| Crystal | Space group | Case | Method | Remark | ¹⁷⁷Hf Fermi contact hyperfine interaction [MHz] | Dipolar ¹⁷⁷Hf hyperfine coupling constant T (A∥ = a_iso + 2T) [MHz] |
|---|---|---|---|---|---|---|
| monoclinic HfO2 | P21/c | Si on Hf's site next to interstitial Cu, charge +2, spin 1/2, about C1 symmetry, nucleus: Hf with 7 O at 2.04 to 2.26 Å, 3.97 Å from the atom with the most spin | PBEsol on HSE06 geometries | hardly checked against measurements for such a metal; the isotropic part lacks core polarization | 2.30 | 0.98 |